LaCuMgFeO6 (Pc) by r2SCAN+U -> electron effective mass along a direction 24° from [101] 0.70 mₑ, b-axis electron effective mass 1.7 mₑ, electron effective mass along a direction 13° from [10−1] 2.4 mₑ
Rb3Pr2YSe6 (C2/m) by r2SCAN+rVV10 -> m*_h,a 0.57 mₑ, b-axis hole effective mass 0.58 mₑ, hole effective mass perpendicular to the ab plane 3.2 mₑ
KNa3Cu2P2 (Pm) by HSE -> calculated E_g^dir 1.83 eV, calculated band gap with SOC 1.32 eV
Na2SbB3O8 (P21/c) by r²SCAN -> formation energy -2.29 eV/atom
SrPuBr6 (R-3) by r2SCAN+U -> opposite-spin valence band edge below the VBM 0.20 eV, opposite-spin conduction band edge above the CBM 1.22 eV
InUF6 (Fm-3m) by r2SCAN+U shifted to the HSE06 gap -> energy at which direct absorption first reaches 10 per micrometre 3.27 eV, direct absorption coefficient at 589 nm 0.00 per μm, η_max of an ideal 0.5 μm thick solar cell (direct transitions only) 2.0 %
HgFeF6 (P-1) by r2SCAN+U -> electron band mass 2.90 mₑ
SrYPd4In2 (P-6m2) by r²SCAN -> imaginary part of the dielectric constant due to interband transitions at 0.5 eV 91, imaginary part of the dielectric constant due to interband transitions at 0.75 eV 33, imaginary part of the dielectric constant due to interband transitions at 1 eV 14, imaginary part of the dielectric constant due to interband transitions at 1.25 eV 8.2, imaginary part of the dielectric constant due to interband transitions at 1.5 eV 7.8, imaginary part of the dielectric constant due to interband transitions at 2 eV 9.0
La4Ni2Ru (I-42d) by r²SCAN -> density of states at the Fermi energy 0.30 per eV per atom
ZrFe4Ir (F-43m) by r²SCAN -> volume 13.7 Å3/atom
Pd5Cu4Al (P4/mmm) by r²SCAN -> real part of the dielectric constant at a wavelength of 633 nm -10, imaginary part of the dielectric function at 633 nm 17
Tl2Bi2SnS6 (P-31m) by HSE -> calculated energy band gap 0.52 eV